{"formula": "CsZn4P3", "sg": "P4/mmm", "xc": "PBEsol+D3(BJ)", "computed smallest direct gap [eV]": 0.149}
{"formula": "fluorite-type SrF2", "case": "sheared by +1.5% between the [001] and [110] axes", "xc": "TASK", "computed smallest direct gap [eV]": 10.61}
{"formula": "BaSc2Te4", "sg": "Cccm", "xc": "DFT-LDA", "hole mass (harmonic mean over directions) [m_e]": 1.062}
{"formula": "HgSc4As4Se", "sg": "R3m", "xc": "SCAN+rVV10", "volume [Å³ per atom]": 28}
{"formula": "Cd7Sn", "sg": "Fm-3m", "xc": "rVV10", "density of states within about 0.2 eV of the Fermi level [states/eV per atom]": 0.368}
{"formula": "MnGe2I6", "sg": "C2/m", "case": "at the lattice parameters of MgGe2I6", "xc": "r2SCAN+rVV10", "lowest optical phonon at the zone centre (negative if imaginary) [cm⁻¹]": 37.89}
{"formula": "Th3S3H3IBr2", "sg": "Cm", "xc": "SevenNet-0+D3(BJ) (machine-learned potential)", "remark": "doubtful: it relaxed to a cell whose proportions differ from the given one's by over 8%", "shear modulus (Hill average) [GPa]": 24.08, "Young's modulus (Hill average) [GPa]": 61.74, "Poisson's ratio (Hill average)": 0.282}
{"formula": "BaRh2As", "sg": "R-3m", "case": "on the lattice of BaRh2Sb", "xc": "HSE06 hybrid DFT", "density of states within about 0.2 eV of the Fermi level [states/eV per atom]": 0.266, "mean Fermi velocity [10⁵ m/s]": 5.671}
{"formula": "MgScNO", "sg": "Pmma", "xc": "BEEF-vdW", "hole mass (harmonic mean over directions) [m_e]": 0.586}
{"formula": "CsMgSbBr6", "sg": "P312", "xc": "MS-PBEl", "volume [Å³ per atom]": 42}
{"formula": "SnGe", "sg": "R-3m", "xc": "HSE06 hybrid DFT", "density of states within about 0.2 eV of the Fermi level [states/eV per atom]": 0.096}
{"formula": "Ir3InAl2", "sg": "P4/mmm", "xc": "r2SCAN+rVV10", "density of states within about 0.2 eV of the Fermi level [states/eV per atom]": 0.271}
{"formula": "Ga3AlN2P2", "sg": "Cmm2", "xc": "r2SCAN meta-GGA", "lowest optical phonon at the zone centre (negative if imaginary) [cm⁻¹]": 129.1}
{"formula": "W2C", "sg": "R-3m", "lab value": "W2C (Fe2N type, P63/mmc): resistivity = 81 μΩ cm", "xc": "DFT (PBEsol)", "lowest optical phonon at the zone centre (negative if imaginary) [cm⁻¹]": 120.8, "resistivity from phonons at 300 K (in the basal plane) [μΩ cm]": 10.55, "resistivity from phonons at 300 K (along c) [μΩ cm]": 15.76, "electron-phonon coupling constant λ": 0.460, "electrons' mean free path at 300 K [nm]": 7.318}
{"formula": "B2Al4N5As", "sg": "P3m1", "xc": "PET-OMAD-S (machine-learned potential)", "volume [Å³ per atom]": 11}
{"formula": "TiPt2In", "sg": "P4/mmm", "case": "at the lattice parameters of ScPt2In", "xc": "DFT (PBEsol)", "remark": "without LO-TO splitting", "highest zone-center phonon [cm⁻¹]": 253}